Formula	Space group	Method	Volume [Å³ per atom]
Ti4AlCN4	R3m	SCAN	9.5
TiHfSe4	No. 164	r2SCAN+rVV10	23.7